crystal & symmetry & case & theory & nearest-neighbor distance of S in the bulk [Å] & net charge on the sulfur atom from Löwdin population analysis, in the bulk [e] \\
\hline
cubic platinum & Fm$\bar{3}$m & Pt-site S impurity at the 60° dislocation (b = 1/2⟨110⟩), Burgers vector 1/2⟨110⟩, line along ⟨110⟩, glide plane (111), one defect per 8.3 Å of line & DFT (PBEsol) & 2.33 & 0.02 \\